{"compound": "transition state of chlorine in-diffusion at the (0001) surface of titanium", "system": "Cl coverage 1.9 × 10¹⁴ cm⁻², lowest-energy adsorption site ↔ lowest-energy subsurface site no deeper than 2.15 Å", "method": "rev-vdW-DF2", "remark": "magnetic, but relaxed without spin", "largest displacement of a host atom [Å]": 0.91, "strain energy of the host lattice [eV]": 1.88}
{"compound": "H-covered Si(110) surface, apart from the reacting sites", "system": "reaction Si3H8(g) → SiH(SiH3)2* + H* (dissociative adsorption) at two top atoms that face each other across a trough (bare Si and bare Si), 1.25 nm² surface cell", "method": "r²SCAN+rVV10", "length of the new Si-Si bond in the product [Å]": 2.36, "length of the new H-Si bond in the product [Å]": 1.49}
{"compound": "O-vacancy–H complex near the interface of non-crystalline Al2O3 on SnO(001)", "system": "distance from interface 1 into the amorphous Al2O3: 1.1 Å", "method": "HISS", "remark": "one site in one model; not checked against measurements", "binding energy (positive if bound) relative to a free H atom (charge 0 before and after) [eV]": 1.93}
{"compound": "Ti at the coherent Ir(111)/Ru(0001) interface", "system": "replacing iridium 1.1 Å away from the interface, one solute atom every 0.77 nm², ruthenium strained 0.5% and 0.5% to fit a 1:1 ratio of surface cells at 0° rotation", "method": "r2SCAN", "remark": "not checked against measurements; an idealized interface, with no sites tried inside the Ru", "segregation energy from a substitutional site in bulk Ir (negative if bound) [eV]": 0.67}
{"compound": "amorphous In-Ga-Zn oxide (In:Ga:Zn = 3:2:1)", "system": "Ga atom (bonded to 5 O; 3.58 Å from the defect) at interstitial H (charge -1; as H on metal; nearest metals In at 1.8 Å, Ga at 2.0 Å, Zn at 2.0 Å, Ga at 2.8 Å and Ga at 3.1 Å)", "method": "r2SCAN", "remark": "such values missed their lab check; a learned potential made the glass; usually not the lowest form at this charge", "quadrupole coupling C_Q of ⁷¹Ga [MHz]": 21.9, "field-gradient asymmetry η": 0.38}
{"compound": "Y3Al5O12 garnet", "system": "Fe in an interstitial position", "method": "r²SCAN with HSE06 band edges", "remark": "a lower state may be missing; an unsure finite-size correction; such peaks were too low in GaN", "emission peak if radiative (electron capture at charge +3) [eV]": 2.98}
{"compound": "intergranular diffusion of O along the Σ9 (221)[1-10] symmetric tilt boundary in bcc W", "method": "r2SCAN", "remark": "this method missed its lab check", "energy of the substitutional O above the most stable state of O there [eV]": 0.69, "energy of the interstitial O above the most stable state of O there [eV]": 0.00}
{"compound": "formation of SiH3(ONH2) and GeH4 from NH2OH and SiH3(GeH3) in aqueous solution", "system": "undissociated species, c = 1 mol/L, pure H2O as implicit solvent only", "method": "ωB97M-V/SMD//B3LYP-D4", "remark": "checked against only a few measurements", "Gibbs energy of reaction at 25 °C [kJ/mol]": -58.5, "electronic energy of reaction [kJ/mol]": -55.0}
{"compound": "amorphous In-Ga oxide (In:Ga = 2:1)", "system": "In atom (bonded to 6 O; 3.07 Å from the defect) at an O vacancy holding two H (charge 0; as two H on metals; the missing O was bonded to 1 In and 2 Ga; nearest metals Ga at 1.9 Å, Ga at 2.0 Å, In at 2.5 Å, In at 3.1 Å and In at 3.3 Å)", "method": "r2SCAN", "remark": "such values missed their lab check, which had only other elements; a learned potential made the glass", "quadrupole coupling C_Q of ¹¹⁵In [MHz]": -164, "field-gradient asymmetry η": 0.17}
{"compound": "reaction Hf(CH3O)(MeCp)2(CH3)(g) + 1/3 Si3H8(g) → HfSi(s) + 2 cyclo[C(CH2)CHCHCHCH](g) + HCHO(g) + 7/3 H2(g) + CH4(g)", "method": "RPBE//rev-vdW-DF2", "remark": "this method missed its lab check, putting depositions too far uphill", "electronic reaction energy [eV]": 3.92, "reaction free energy with each gas at 1 bar (200 °C) [eV]": 0.26, "reaction free energy with each gas at 1 bar (300 °C) [eV]": -0.39, "reaction free energy with each gas at 1 bar (400 °C) [eV]": -1.04}
{"compound": "amorphous In-Zn-O with In:Zn = 5:1", "system": "O atom (bonded to 3 In and 1 Zn; 3.09 Å from the defect) at interstitial H (charge -1; as a hydroxyl; nearest metals Zn at 2.5 Å, In at 2.7 Å, In at 2.9 Å, In at 2.9 Å and In at 3.1 Å)", "method": "LAK on r²SCAN geometries", "remark": "such values missed their lab check; a learned potential made the glass; it may ionize in a larger cell; metals trap two of the electrons, and in HSE06 such forms are almost never as stable as charge +1; includes a lasting rearrangement of the glass", "quadrupole coupling C_Q of ¹⁷O [MHz]": -1.60}
{"compound": "Si(CH3)2* → SiCH3* + CH3* on Pt(111)", "method": "rev-vdW-DF2", "Si-C distance in the transition state (breaking bond) [Å]": 2.12, "magnitude of the transition state's imaginary frequency (rigid slab) [cm-1]": 150, "net Bader charge on the adsorbate in the transition state [e]": 1.27, "zero-point correction to the forward barrier [eV]": -0.01}
{"compound": "reaction MoH2Cp2* → MoH2(Cp)* + (Cp)* on Mo(110) precovered with 10.3 CO per nm²", "system": "surface cell area 1.75 nm²", "method": "RPBE//rev-vdW-DF2", "remark": "an adsorbate's ring lies on the surface, and has nearly left its metal; an adsorbed state may be short-lived; the saddle has no imaginary mode on a rigid slab; the reactant is unbound in this method, so this means little", "activation barrier from the adsorbed reactant [eV]": 0.52}
{"compound": "hexagonal MoP", "space_group": "P-6m2, no. 187", "system": "vacancy-mediated K diffusion, occupying the Mo lattice site, associated with a missing Mo atom", "method": "optB86b-vdW on r²SCAN geometries", "remark": "the same calculation in r2SCAN missed its lab check; a structure wasn't relaxed in its final electronic state; an upper bound", "activation energy of diffusion at a fixed vacancy concentration [eV]": 3.49}
{"compound": "wurtzite CdS", "space_group": "P6_3mc, no. 186", "system": "vanadium-for-Cd substitution", "method": "DD-RSH-CAM", "remark": "this method missed its lab check on levels", "zero phonon line (hole capture at charge 0) [eV]": 1.93, "relaxation energy (hole capture at charge 0) [eV]": 0.64, "mean phonon energy (hole capture at charge 0) [meV]": 35, "lower bound on the Huang Rhys factor (hole capture at charge 0)": 18.1, "classical barrier to nonradiative capture (hole capture at charge 0) [eV]": 0.66, "emission peak if radiative (hole capture at charge 0) [eV]": 1.30}
{"compound": "hydroxylated α-Al2O3(0001) surface with 15.3 bridging OH groups per nm²", "system": "band of the bend of OH bonded to two Al (the 3rd highest in wavenumber of 3 such; one mode per cell) at the reacting site before the step O-H* + HfBr4 → O-HfBr3* + HBr, cell area 1.4 nm²", "method": "rev-vdW-DF2", "remark": "not checked against measurements; less sure, as it couples to atoms that were held", "infrared intensity (per cell, field normal to the surface) [km/mol]": 2.9}